First-principles data

formula  symmetry  case  method  remark  result
gas-phase dissociative electron attachment e⁻ + Y(SMe)3 → Y(SMe)2⁻ (rearranged) + SMe  -  -  ωB97M-V//ωB97X-D3(BJ)  not checked against measurements  reaction threshold energy from thermochemistry at 0 K 2.78 eV
alpha-Ga2O3  R-3c  P on Ga's site, neutral, 1e20 defects/cm³  PBEsol (partly with r²SCAN force constants) + T-matrix and Boltzmann transport  the same calculation in r2SCAN missed its lab check  lattice thermal conductivity perpendicular to the c axis at 300 K 13.4 W m-1 K-1; phonon thermal conductivity parallel to the c-axis at T = 300 K 13.5 W m-1 K-1
amorphous Si₂N₂O with NH₂, OH and NH surface densities of 1.7, 3.4 and 3.4 nm⁻², respectively  -  etch step (*NH)2(*O)SiF + HF(g) → (*NH)(*O)SiF2 + *NH2 (HF breaking the Si-N back bond), at the Si that starts bonded to F at 1.59, O at 1.64, N at 1.69 and N at 1.71 Å, whose 1.71 Å bond breaks, 1.18 nm² cell  transition-state theory on r²SCAN+rVV10  this method missed its lab check on barriers; its edge-sharing tetrahedra may be unusually reactive; one patch of a glass that a learned potential made; one site of one small amorphous model; the surface is metastable, as it has a lower form  log10 reaction rate (s⁻¹ per free site, from gas, 1 Torr, 250 °C) -0.8; log10 reaction rate (s⁻¹ per free site, from gas, 1 Torr, 600 °C) 0.4; base-10 logarithm of the first-order rate constant in s⁻¹ for reaction of the adsorbed reactant at 25 °C -3.5; base-10 logarithm of the first-order rate constant in s⁻¹ for reaction of the adsorbed reactant at 250 °C 3.2; base-10 logarithm of the first-order rate constant in s⁻¹ for reaction of the adsorbed reactant at 600 °C 6.7
β-Si3N4(0001) with 6.0 OH and 6.0 NH per nm²  -  reaction [C4H12NSi]* + Ru(tmm)(CO)3 → [C4H12NSi]Ru(tmm)(CO)2* + CO (Ru(tmm)(CO)3 = tricarbonyl(trimethylenemethane)ruthenium) at a full inhibitor layer of bis(dimethylamino)dimethylsilane (bound by SiMe2(NMe2)2 + H* → SiC4H12N* + C2H7N; 2.0 per nm²), less one molecule per cell,, 1.50 nm² cell, gas at 10 Pa  transition-state theory on HSE06-D3(BJ)//r²SCAN+rVV10  not checked against measurements; an unconfirmed saddle; the slab has a lower form; with estimated vibrations  log10 of the forward rate constant from the adsorbed state (s⁻¹) at 250 °C -11.7
an isolated pair of neutral H and Cs atoms  -  lowest electronic state found, spin-unrestricted  scalar-relativistic r²SCAN  -  excess of α over β electrons at an interatomic distance of 0.9 Å 2; excess of α over β electrons at an interatomic distance of 1 Å 2; excess of α over β electrons at an interatomic distance of 1.1 Å 2; excess of α over β electrons at an interatomic distance of 1.2 Å 0.00; excess of α over β electrons at an interatomic distance of 1.3 Å 0.00; excess of α over β electrons at an interatomic distance of 1.4 Å 0.00
clean molybdenum (110) surface  -  MoO2Cl2 adsorbed on a full inhibitor layer of pyrrole (bound by pyrrole → C4H4N* + ½ H2; 4.6 per nm²), less one molecule per cell,, 1.54 nm² cell  rev-vdW-DF2//r²SCAN+rVV10  not checked against measurements; the inhibitors move aside, over an unknown barrier  molecular E_ads, negative for exothermic adsorption -3.96 eV
gas-phase reaction GaMe2(nBu) → GaHMe2 + C4H8  -  C4H8: 1-butene  transition-state theory on r²SCAN-D4//PBE0-D3(BJ)  not checked against measurements  log10(k∞/s⁻¹) at 200 °C -0.6; log10(k∞/s⁻¹) at 300 °C 1.9; log10(k∞/s⁻¹) at 400 °C 3.6
zincblende indium(III) arsenide  -  Bᵢ  DD-RSH-CAM  -  closest boron–arsenic distance, charge state +1 1.84 angstrom
gaseous Cu4(C3H9O3P)4(O2CCF3)4 in the saturated vapor over solid Cu4(C3H9O3P)4(O2CCF3)4 (C3H9O3P has SMILES COP(OC)OC)  -  molecular crystal, space group P-1, 2 formula units per primitive cell, an ordered model of a disordered crystal  rev-vdW-DF2  this method missed its lab check on differences between like compounds; melting and decomposition are ignored; this method overstates metal-organics' vapor pressures, on average over tenfold; a very soft mode may overstate the entropy and pressure; this functional's sublimation energies depend on the pseudopotentials  equilibrium mole fraction at the temperature corresponding to a vapor pressure of 1 mmHg 0.00010
bare AlN(10-10)  -  gain peak (mostly the antisymmetric C-H stretch of CH3 bonded to N; the lower in wavenumber of 2 such) in the infrared difference spectrum (after less before, reacting groups only, field normal to the surface, 20 cm-1 line width) of the step SiMe3(NMe2) → SiMe3* + NMe2*, 0.9 nm² cell  r²SCAN+rVV10  not checked against measurements; the product may have lower forms  IR intensity gain per cell, expressed as a single line of equal peak height 58 km/mol
gas-phase oxidative addition of CH₃CH₂I to Ni(CO)₃ to form Ni(C₂H₅)I(CO)₃  -  -  transition-state theory with Eckart tunneling on CCSD(T)//ωB97X-D3(BJ)  the same calculation in ωB97M-V missed its lab check on rates; may be far slower at low pressure; backside and radical paths weren't searched; its basis overbinds saddles with such heavy atoms, so the barrier is probably too low  log10 k at 100 °C (high-pressure limit, k in cm³ molecule⁻¹ s⁻¹) -24.7; log10 k at 200 °C (high-pressure limit, k in cm³ molecule⁻¹ s⁻¹) -22.6; log10 k at 300 °C (high-pressure limit, k in cm³ molecule⁻¹ s⁻¹) -21.2; log10 k at 400 °C (high-pressure limit, k in cm³ molecule⁻¹ s⁻¹) -20.1
beryllium-doped Hf₀.₅Zr₀.₅O₂ in the polar Pca2_1 phase, Be on 3.12% of cation sites with compensating V_O on 1.56% of O sites  -  (111) film at +2% biaxial strain, one quasi-random Zr16Hf15BeO63 cell, single domain, axis 1 the long one and 3 along the polarization as counted from fluorite  DFT-r2SCAN  not checked against measurements  C11 253 GPa; C22 369 GPa; C33 364 GPa; C23 111 GPa; C13 66 GPa; C12 93 GPa
amorphous HfO₂ on an amorphous Al₂O₃ substrate  -  O atom (bonded to 3 Hf at 2.03 to 2.19 Å; 4.9 Å from the defect's centre; 4.1 Å into the amorphous HfO2 from the interface) at an O vacancy (charge 0; 0.3 Å into the amorphous Al2O3 from the interface) in a stack  PBEsol ΔSCF on HSE06 geometries  atoms' shifts narrowly missed their lab check; one small model of the interface  E_B(O 1s, with defect) − E_B(O 1s, same atom without defect) 0.01 eV; contribution of initial-state effects to the oxygen 1s XPS shift compared with the same atom without the defect 0.04 eV; final-state contribution to the O 1s core-level shift relative to the same atom without the defect -0.03 eV
Ru(dmbd)(CO)3 adsorbed on Al-terminated RuAl(100) precovered with 14.9 Al per nm²  -  1.61 nm² cell, dmbd: 2,3-dimethylbutadiene  r²SCAN+rVV10//rev-vdW-DF2  the same calculation in rev-vdW-DF2 missed its lab check on clean surfaces; an adsorbed state may be short-lived; the layer is metastable  surface binding energy of the adsorbate, E_b (negative if bound) -1.12 eV; E_ads − E_ads(clean surface), positive if weaker 0.12 eV
clean tungsten (110) surface  -  reaction [C5H4N]* + HfCp2Me2 → Me* + [C5H4N]Hf(C5H5)2Me* (HfCp2Me2 = bis(cyclopentadienyl)dimethylhafnium) at a full inhibitor layer of pyridine (bound by pyridine → C5H4N* + ½ H2; 4.7 per nm²), less one molecule per cell,, 1.48 nm² cell  r²SCAN+rVV10  not checked against measurements  reaction energy from the separated reactants to the adsorbed products -0.57 eV
aqueous-phase silicon–nitrogen bond scission by two HF in silicon nitride modeled as the Si(NH₂)₂F-NHSiH₃ cluster  -  3 further explicit waters, etchant at 1 mol/L, its parts already together, associative path  r²SCAN-D4/SMD//B3LYP-D4  this method missed its lab check; probably overstates the barrier, as another protonated group would leave first; ωB97M-V's Si-N barriers are far below those from measured etch rates  Δ‡G at 25 °C (greatest increase from the reactants or any preceding local minimum) 53.5 kJ mol⁻¹; log10(k_Eyring/s⁻¹) per bond at 25 °C with 1 mol/L pre-associated etchant 3.4